First-principles data

DFT (r2SCAN) run on CoMo3V4 in P4/mmm, No. 123, tantalum-for-molybdenum substitution (8-fold site), 1 in every 12 substituted finished: density of electronic states g(E) within roughly 0.4 eV on either side of the Fermi level = 0.828 states/eV per atom, spin polarization P close to the Fermi level = 19.74 %, total spin magnetic moment of the cell = 5.412 μB, largest single-site spin moment (m_max) = 1.515 μB
hybrid DFT (HSE06) run on MoIrO5 in Amm2, No. 38, tantalum-for-iridium substitution, 1 in every 4 substituted (remark: doubtful: the cells may differ in a second way, such as a distortion that only some of them made, so their differences needn't come from the stated change) finished: density of electronic states g(E) within roughly 0.4 eV on either side of the Fermi level = 0.177 states/eV per atom
DFT (r2SCAN) run on CuNi4Co3 in P2/m, No. 10 finished: density of electronic states g(E) within roughly 0.4 eV on either side of the Fermi level = 0.970 states/eV per atom, spin polarization P close to the Fermi level = -74.72 %, largest single-site spin moment (m_max) = 1.977 μB
OFR2 run on Al3Cu2 in Fmmm, No. 69 finished: density of electronic states g(E) within roughly 0.4 eV on either side of the Fermi level = 0.338 states/eV per atom
r2SCAN+D3(BJ) run on Hf4S2Se5Te in P3m1, neutral S vacancy (site 1 of 2), 48-atom cell finished: density of electronic states g(E) within roughly 0.4 eV on either side of the Fermi level = 0.223 states/eV per atom
DFT-PBEsol run on Al5Ag3 in P4mm, No. 99, neutral silver-site vacancy (site 3 of 3), 32-atom supercell finished: density of electronic states g(E) within roughly 0.4 eV on either side of the Fermi level = 0.315 states/eV per atom
TM run on FeHfP in Pnma, No. 62, arsenic-for-phosphorus substitution, 1 in every 8 substituted finished: density of electronic states g(E) within roughly 0.4 eV on either side of the Fermi level = 0.660 states/eV per atom
rev-vdW-DF2 run on AlInScY in F-43m, No. 216, neutral antisite aluminum on the yttrium sublattice, 32-atom supercell finished: density of electronic states g(E) within roughly 0.4 eV on either side of the Fermi level = 0.623 states/eV per atom
DFT (r2SCAN) run on InPd3 in Pm-3m, No. 221 finished: density of electronic states g(E) within roughly 0.4 eV on either side of the Fermi level = 0.716 states/eV per atom
DFT (LDA) run on tetragonal V2ZnO4, lead-for-vanadium substitution, 1 in every 8 substituted finished: density of electronic states g(E) within roughly 0.4 eV on either side of the Fermi level = 0.444 states/eV per atom, spin polarization P close to the Fermi level = 38.84 %, largest single-site spin moment (m_max) = 1.485 μB
HISS run on Ti3Ni in Pm-3n, Hf substituting for Ti, 1 in 24 finished: density of electronic states g(E) within roughly 0.4 eV on either side of the Fermi level = 0.759 states/eV per atom
BEEF-vdW run on Al5Ni4Nb in P4/mmm, No. 123, neutral nickel-site vacancy (site 1 of 2), 40-atom supercell finished: density of electronic states g(E) within roughly 0.4 eV on either side of the Fermi level = 0.414 states/eV per atom
optB88-vdW run on CrN (chromium nitride) in I4/m, No. 87 finished: density of electronic states g(E) within roughly 0.4 eV on either side of the Fermi level = 0.731 states/eV per atom
DFT (LDA) run on Cu7Ge in Fm-3m, No. 225, neutral antisite germanium on the copper sublattice (next to 12 Cu), 32-atom supercell finished: density of electronic states g(E) within roughly 0.4 eV on either side of the Fermi level = 0.310 states/eV per atom
r2SCAN+SOC run on InPd3Sr2Ge4 in C222, No. 21, silicon-for-germanium substitution (site 2 of 3), 1 in every 12 substituted finished: density of electronic states g(E) within roughly 0.4 eV on either side of the Fermi level = 0.398 states/eV per atom
vdW-DF-C09 run on SnLaMg in Fmmm, No. 69 finished: density of electronic states g(E) within roughly 0.4 eV on either side of the Fermi level = 0.527 states/eV per atom
TM run on NbTi4Zr2N7 in R-3m, No. 166, tin-for-titanium substitution (site 2 of 2), Sn doping level: 25% finished: density of electronic states g(E) within roughly 0.4 eV on either side of the Fermi level = 0.307 states/eV per atom
DFT-PBEsol run on RhMgSr2O6 in I4/m, No. 87, neutral oxygen-site vacancy (4-fold site), 30-atom supercell (remark: not the ground state) finished: density of electronic states g(E) within roughly 0.4 eV on either side of the Fermi level = 0.450 states/eV per atom, spin polarization P close to the Fermi level = -23.40 %, total spin magnetic moment of the cell = 6.424 μB, largest single-site spin moment (m_max) = 0.940 μB
hybrid DFT (HSE06) run on β-Ti3Au in Pm-3n, Hf substituting for Ti, 1 in 24 finished: density of electronic states g(E) within roughly 0.4 eV on either side of the Fermi level = 0.656 states/eV per atom
DFT (r2SCAN) run on Pb2NiPtO6 in R3, No. 146, neutral oxygen-site vacancy (site 2 of 2), 40-atom supercell (remark: not the ground state) finished: density of electronic states g(E) within roughly 0.4 eV on either side of the Fermi level = 0.224 states/eV per atom, spin polarization P close to the Fermi level = -4.87 %, total spin magnetic moment of the cell = 7.852 μB, largest single-site spin moment (m_max) = 1.637 μB
rSCAN run on Rh3Co7 in P-6m2 finished: density of electronic states g(E) within roughly 0.4 eV on either side of the Fermi level = 0.875 states/eV per atom, spin polarization P close to the Fermi level = -52.20 %, largest single-site spin moment (m_max) = 1.963 μB
DFT-PBEsol run on Ag2Te2O7 in Imma finished: density of electronic states g(E) within roughly 0.4 eV on either side of the Fermi level = 0.330 states/eV per atom
hybrid DFT (HSE06) run on Sn4CdTe5 in I4/m, No. 87 (remark: doubtful) finished: density of electronic states g(E) within roughly 0.4 eV on either side of the Fermi level = 0.131 states/eV per atom
DFT-PBEsol run on Pt3Au in P4/mmm, In substituting for Au, 12.5% In finished: density of electronic states g(E) within roughly 0.4 eV on either side of the Fermi level = 1.186 states/eV per atom
HSEsol run on ZnCu3 in C2/m, No. 12, neutral zinc-site vacancy, 32-atom supercell finished: density of electronic states g(E) within roughly 0.4 eV on either side of the Fermi level = 0.211 states/eV per atom
DFT (r2SCAN) run on h-Al2Ti, ruthenium-for-aluminum substitution (site 1 of 3), Ru doping level: 4.17% finished: density of electronic states g(E) within roughly 0.4 eV on either side of the Fermi level = 0.511 states/eV per atom
HSEsol run on IrLaCa in Pnma, No. 62, neutral lanthanum-site vacancy, 24-atom supercell finished: density of electronic states g(E) within roughly 0.4 eV on either side of the Fermi level = 0.464 states/eV per atom
DFT (r2SCAN) run on CuAu-type IrNb, molybdenum-for-iridium substitution, 1 in every 16 substituted finished: density of electronic states g(E) within roughly 0.4 eV on either side of the Fermi level = 0.762 states/eV per atom
DFT (LDA) run on Pt2Sn2S3Se5 in P3m1, No. 156, indium-for-platinum substitution (next to 6 Se), 1 in every 6 substituted finished: density of electronic states g(E) within roughly 0.4 eV on either side of the Fermi level = 0.247 states/eV per atom
hybrid DFT (HSE06) run on CoIrZr2 in P4/mmm, No. 123, titanium-for-zirconium substitution, 1 in every 16 substituted (remark: not the ground state) finished: density of electronic states g(E) within roughly 0.4 eV on either side of the Fermi level = 0.393 states/eV per atom, spin polarization P close to the Fermi level = 45.12 %, total spin magnetic moment of the cell = 14.99 μB, largest single-site spin moment (m_max) = 1.897 μB
r2SCAN+D3(BJ)+SOC run on PdPt3Ca2Ge4 in P-4m2, No. 115, neutral antisite palladium on the platinum sublattice (4-fold site), 30-atom supercell finished: density of electronic states g(E) within roughly 0.4 eV on either side of the Fermi level = 0.428 states/eV per atom
hybrid DFT (HSE06) run on Pt2MoSi3 in Pmc2_1, No. 26, tin-for-silicon substitution (next to 1 Mo, 5 Pt and 2 Si), 1 in every 12 substituted finished: density of electronic states g(E) within roughly 0.4 eV on either side of the Fermi level = 0.154 states/eV per atom